Computed values

When SrBi₂Ta₂O₉ (strontium bismuth tantalate) (space group I4/mmm, No. 139) ((001)-plane biaxial strain: -3%, cell clamped out of plane) is calculated with DFT (PBEsol), the direction-averaged hole mass m_h (harmonic mean) is 1.544 m₀, the strain energy is 35.94 meV atom⁻¹ and the mean in-plane stress σ_∥ (positive = tensile) is -14.83 GPa.

We ran DFT (PBEsol) on ordered PbHf₀.₅Zr₀.₅O₃ (space group P4/mmm, No. 123) (remark: doubtful) and found that its direction-averaged hole mass m_h (harmonic mean) is 1.619 m₀.

When alpha-Hg2MoO4 (space group C2/c) is calculated with DFT (PBEsol), the direction-averaged hole mass m_h (harmonic mean) is 0.523 m₀.

We ran PBE+D3(BJ) on ordered MoS₀.₅SeTe₀.₅ (space group Cm, No. 8) (uniaxially strained by +2.4% along [001]) and found that its direction-averaged hole mass m_h (harmonic mean) is 0.956 m₀, its strain energy is 5.765 meV atom⁻¹ and its axial stress under uniaxial loading (tensile positive) is 3.864 GPa.